{"formula": "Cu2B2SSe3", "sg": "P1", "xc": "HSEsol", "theoretical band gap [eV]": 2.33}
{"formula": "AlTaO4", "sg": "P1", "case": "on the lattice of GaTaO4", "xc": "MS2", "theoretical band gap [eV]": 3.17}